rev-vdW-DF2 run on the reaction CH2N* → CH2* + N* on Al-terminated θ-CuAl2(001) finished: stretched C-N bond length in the TS geometry (bond breaking) = 2.20 Å, abs(ν_imag) at the TS, rigid slab = 374 1/cm, net Bader charge on the adsorbate in the activated complex = -2.78 e, ZPE(TS) − ZPE(reactant state) = -0.09 eV
rev-vdW-DF2 run on the reaction CH3CH(C)NC(CH3)O* → CH3C(O)N* + CH3CHC* on Co(0001) finished: stretched C-N bond length in the TS geometry (bond breaking) = 1.98 Å, abs(ν_imag) at the TS, rigid slab = 376 1/cm, net Bader charge on the adsorbate in the activated complex = -1.23 e, ZPE(TS) − ZPE(reactant state) = -0.11 eV
rev-vdW-DF2 run on surface reaction CH3NH(ad) → CH3(ad) + NH(ad) on Si-terminated TiSi2(021) (C49 phase, axis order a < c < b) finished: stretched C-N bond length in the TS geometry (bond breaking) = 2.04 Å, abs(ν_imag) at the TS, rigid slab = 647 1/cm, net Bader charge on the adsorbate in the activated complex = -1.02 e, ZPE(TS) − ZPE(reactant state) = -0.16 eV
rev-vdW-DF2 run on elementary step CH3N(C)CH2C* → CH3NC* + CH2C* on CoAl(110) with mixed Al/Co termination finished: stretched C-N bond length in the TS geometry (bond breaking) = 2.21 Å, abs(ν_imag) at the TS, rigid slab = 332 1/cm, net Bader charge on the adsorbate in the activated complex = -1.38 e, ZPE(TS) − ZPE(reactant state) = -0.14 eV
rev-vdW-DF2 run on elementary step CH2NH2* + * → CH2* + NH2* on Mo(110) finished: stretched C-N bond length in the TS geometry (bond breaking) = 2.07 Å, abs(ν_imag) at the TS, rigid slab = 441 1/cm, net Bader charge on the adsorbate in the activated complex = -0.76 e, ZPE(TS) − ZPE(reactant state) = -0.12 eV
rev-vdW-DF2 run on elementary step CH2NH2* → CH2* + NH2* on Al3Sc(111) with mixed Al/Sc termination finished: stretched C-N bond length in the TS geometry (bond breaking) = 2.16 Å, abs(ν_imag) at the TS, rigid slab = 439 1/cm, net Bader charge on the adsorbate in the activated complex = -1.35 e, ZPE(TS) − ZPE(reactant state) = -0.14 eV
rev-vdW-DF2 run on dissociation of adsorbed CH3NCH into adsorbed CH3N and CH on Si-terminated hexagonal MoSi2(10-11) (remark: the barrier may be too low, as DFT didn't follow the whole path) finished: stretched C-N bond length in the TS geometry (bond breaking) = 2.38 Å, abs(ν_imag) at the TS, rigid slab = 223 1/cm, net Bader charge on the adsorbate in the activated complex = -2.04 e, ZPE(TS) − ZPE(reactant state) = -0.09 eV
rev-vdW-DF2 run on dissociation of adsorbed CH3CH(CH3)NCHCHN into adsorbed CH3CH(CH3)NCHCH and N on the Ni/Si-terminated NiSi(111) surface finished: stretched C-N bond length in the TS geometry (bond breaking) = 1.96 Å, abs(ν_imag) at the TS, rigid slab = 408 1/cm, net Bader charge on the adsorbate in the activated complex = -2.68 e, ZPE(TS) − ZPE(reactant state) = -0.05 eV
rev-vdW-DF2 run on dissociation step *CNH2 → *NH2 + *C on the Si-terminated (10-12) facet of NbSi2 finished: stretched C-N bond length in the TS geometry (bond breaking) = 2.15 Å, abs(ν_imag) at the TS, rigid slab = 367 1/cm, net Bader charge on the adsorbate in the activated complex = -2.23 e, ZPE(TS) − ZPE(reactant state) = -0.08 eV
rev-vdW-DF2 run on fragmentation of adsorbed CH3NCH into CH3N and CH adspecies on Si-terminated CoSi2(111) finished: stretched C-N bond length in the TS geometry (bond breaking) = 2.32 Å, abs(ν_imag) at the TS, rigid slab = 165 1/cm, net Bader charge on the adsorbate in the activated complex = -1.85 e, ZPE(TS) − ZPE(reactant state) = -0.09 eV
rev-vdW-DF2 run on elementary step CHNH* + * → CH* + NH* on Ru(0001) finished: stretched C-N bond length in the TS geometry (bond breaking) = 1.80 Å, abs(ν_imag) at the TS, rigid slab = 453 1/cm, net Bader charge on the adsorbate in the activated complex = -0.83 e, ZPE(TS) − ZPE(reactant state) = -0.09 eV